According to LDA (VWN), neptunia (space group Fm$\bar{3}$m) has a total magnetic moment per atom of 1.0 μ_B/atom. According to DFT-PBEsol, Fe5CoRh2 (space group I4/mmm) has a total magnetic moment per atom of 2.2 μ_B/atom. According to rMS-RPBEl, copper(II) metavanadate (space group P$\bar{1}$) (biaxially strained by -2.4% in the (001) plane, cell otherwise fixed) has a total magnetic moment per atom of 0.1 μ_B/atom. At the AM05 level, VInF$_6$ (space group Fm$\bar{3}$m) shows a total magnetic moment per atom of 0.2 μ_B/atom. At the DFT-r2SCAN level, Pt$_6$Co$_2$FeMn (space group P2$_1$/m) (remark: not the ground state) shows a total magnetic moment per atom of 1.3 μ_B/atom. According to DFT-r2SCAN, OsLaRa$_2$O$_6$ (space group Fm$\bar{3}$m) (+2% biaxial strain parallel to (001)) has a total magnetic moment per atom of 0.3 μ_B/atom. According to DFT (LDA), MnAlBSnO$_6$ (space group R3) (with the lattice vectors of HgAlBSnO$_6$) has a total magnetic moment per atom of 0.5 μ_B/atom. According to DFT-PBEsol, Ca2CoCuO4 (space group Immm) (Immm order with 50% unlike pairs) has a total magnetic moment per atom of 0.3 μ_B/atom. According to rVV10+SOC, Fe$_4$Ti$_3$Mg (space group R$\bar{3}$m) has a total magnetic moment per atom of 0.2 μ_B/atom. According to DFT-PBEsol, VZr$_2$N$_3$ (space group Immm) (ε = +1% along [100], all other strain components zero) has a total magnetic moment per atom of 0.2 μ_B/atom. At the DFT-HSE06 level, CmPd$_3$ (space group Pm$\bar{3}$m) (under uniaxial strain of +3% in the [110] direction) shows a total magnetic moment per atom of 0.0 μ_B/atom. At the optB88-vdW level, Cs2RbRuF6 (space group I4/m) shows a total magnetic moment per atom of 0.1 μ_B/atom. According to DFT-PBEsol, triiron boride (space group I$\bar{4}$2m) (-3% biaxial strain parallel to (001)) has a total magnetic moment per atom of 1.2 μ_B/atom. According to AM05+U, Ir$_4$ErMg (space group F$\bar{4}$3m) has a total magnetic moment per atom of 0.5 μ_B/atom. According to WC, NiPtMoMn (space group Pmmm) (remark: doubtful) has a total magnetic moment per atom of 0.3 μ_B/atom. According to MS0, InCo$_2$U (space group Fm$\bar{3}$m) (remark: doubtful) has a total magnetic moment per atom of 0.3 μ_B/atom.